Computed values

With r2SCAN+rVV10, we obtain for a free-standing ZrO2 slab (parent phase: tetragonal P42/nmc, orientation: (100), cation layers: 8) (2 O removed from each face of the 37 Å² slab cell with 2 F added for each one, indexed using cell edges of 3.6, 3.6 and 5.2 Å) (remark: not checked against measurements; the k-mesh can miss a band edge) an E_vac − E_VBM averaged over both surfaces of 9.80 eV, a mean electron affinity of the two faces of 5.06 eV and a computed energy band gap (counting any surface states) of 4.74 eV.
With HSE06 on r2SCAN+rVV10 geometries, we obtain for a freestanding HfO2 membrane with (111) faces and 3 cation layers, derived from the centrosymmetric Pbcn polymorph (Miller indices referred to a 4.9 × 5.7 × 5.2 Å cell, clean surface) (remark: not checked against measurements; it may have no barrier to the lower form; only metastable; the k-mesh can miss a band edge) an E_vac − E_VBM averaged over both surfaces of 7.75 eV, a mean electron affinity of the two faces of 2.23 eV and a computed energy band gap (counting any surface states) of 5.52 eV.
Calculations on a free-standing (111) film of 8 cation layers cut from monoclinic (P21/c) Hf0.5Zr0.5O2 (Hf and Zr in alternate planes, bare) with one-shot HSE06 on r2SCAN+rVV10 orbitals and geometries (remark: not checked against measurements; the k-mesh can miss a band edge) yield an E_vac − E_VBM averaged over both surfaces of 7.88 eV, a mean electron affinity of the two faces of 2.53 eV and a computed energy band gap (counting any surface states) of 5.36 eV.